DFT results

Calculations on a vacuum-separated Hf0.5Zr0.5O2 (011) slab containing 8 cation planes and constructed from the non-centrosymmetric orthorhombic structure (space group Pca2_1) (P ∥ c, Hf/Zr layer-ordered, ε = -1.5% biaxial, 1 OH⁻ on the +P face and 1 H⁺ on the −P face per 36 Å²) with r2SCAN+rVV10 (remark: not checked against measurements; the bare film is only metastable) yield a H2O adsorption energy per pair of charges placed on the faces, relative to the clean slab (negative if exothermic) of -3.267 eV.

Calculations on an unsupported (101) nanosheet comprising 5 cationic layers of t-HfO2 (P42/nmc) (reference cell for hkl: 3.6 × 3.6 × 5.2 Å, adsorbate loading per face: 1 NH3 per 45 Å²) with LDA on r2SCAN+rVV10 geometries (remark: not checked against measurements; the bare film is only metastable; it may have no barrier to the lower form; only metastable) yield a reaction energy per NH3 taken up by the bare film (negative if exothermic) of -1.685 eV.

With PBEsol on r2SCAN+rVV10 geometries, we obtain for a free-standing (101) film of 8 cation layers cut from polar orthorhombic (Pca21) ZrO2 (polar axis c, with 1 × (Cl⁻ added on the positive face and H⁺ added on the negative face) per 37 Å² cell) (remark: not checked against measurements; the bare film is only metastable) a HCl adsorption energy per pair of charges placed on the faces, relative to the clean slab (negative if exothermic) of -3.344 eV.